Simulation summary

| Crystal | Case | Method | Remark | Result |
|---|---|---|---|---|
| hydroxylated low-cristobalite SiO2(101) with 4.9 non-geminal silanols per nm² | etch step (*CH2)2(*O)SiF + H2O(g) → (*CH2)(*O)SiF(OH) + *CH3 (H2O breaking the Si-C back bond; CH2 in place of two of the site's O neighbours), surface unit cell of 1.63 nm² | r²SCAN+rVV10 | - | length of the newly formed Si-O bond in the product 1.62 Å; length of the newly formed C-H bond in the product 1.08 Å |
| β-Si3N4(0001) with mixed OH/NH termination (6.0 and 6.0 groups per nm², respectively) | reaction O-H* + SiMe2(NMe2)2 → O-SiMe2(NMe2)* + HNMe2 (SiMe2(NMe2)2 = bis(dimethylamino)dimethylsilane), 1.50 nm² surface unit cell | r²SCAN+rVV10 | the slab has a lower form | length of the new Si-O bond in the product 1.68 Å |
| amorphous Ta2O5 with 4.7 OH/nm² | reaction O-H* + Si(nPr)(OMe)3 → O-Si(nPr)(OMe)2* + MeOH (Si(nPr)(OMe)3 = trimethoxy(propyl)silane), 1.27 nm² surface unit cell | r²SCAN+rVV10 | one patch of a glass that a learned potential made; other bonds change too; the slab has a lower form | length of the new Si-O bond in the product 1.62 Å |
| Si(110) surface with each topmost Si atom bonded to one H atom | etch step (*Si)(*SiH)SiF2 + H2O(g) → (*SiH)SiF2(OH) + *SiH (H2O breaking the Si-Si back bond; once the site has reacted with 1 HF), 1.25 nm² supercell | r²SCAN+rVV10 | - | length of the newly formed Si–O bond in the product 1.62 Å; length of the newly formed Si–H bond in the product 1.49 Å |
| amorphous Al2O3 with 7.2 OH/nm² | reaction O-H* + SiMe3(OMe) → O-SiMe3* + MeOH (SiMe3(OMe) = methoxytrimethylsilane), 1.11 nm² surface unit cell | r²SCAN+rVV10 | one patch of a glass that a learned potential made; the slab has a lower form | length of the new Si-O bond in the product 1.68 Å |
| monoclinic HfO2(-111) with hydroxyl coverages of 2.3 OH/nm² (terminal) and 2.3 OH/nm² (bridging) | reaction O-H* + Si(nPr)(OMe)3 → O-Si(nPr)(OMe)2* + MeOH (first ligand exchange), surface cell area 1.31 nm² | r²SCAN+rVV10 | - | Si-O bond length of the newly formed bond in the product 1.71 Å |
| hydroxylated monoclinic ZrO2(-111), with 4.5 bridging OH per nm² | reaction O-H* + SiH2(NEt2)2 → O-SiH2(NEt2)* + HNEt2 (first ligand exchange), 1.33 nm² cell | r²SCAN+rVV10 | - | Si-O bond length of the newly formed bond in the product 1.63 Å |
| Cu2O(100) with a bridging OH density of 5.6 nm⁻², as a model of the native oxide on Cu | reaction O-H* + Si(nPr)(OMe)3 → O-Si(nPr)(OMe)2* + MeOH (Si(nPr)(OMe)3 = trimethoxy(propyl)silane), 1.43 nm² surface unit cell | r²SCAN+rVV10 | - | length of the new Si-O bond in the product 1.62 Å |